monoclinic HfO2 (space group P21/c), C on O's site next to interstitial H, on the O site with 3 Hf neighbours at a mean 2.08 Å, net spin 0 μB at charge +3 and 1 μB at charge +2, in a metastable form at charge +3 by HISS (remark: it has rearranged away from the named sites; one charge is never the lowest (negative U); the carrier changes its orbital on the way; one vibration describes it poorly; from an extrapolated curve; such barriers missed their lab check, and real ones can be far lower) => classical e⁻ capture barrier (CCD curve crossing, q_initial = +3) 0.08 eV, electron capture barrier from Marcus theory (initial charge state +3) 0.01 eV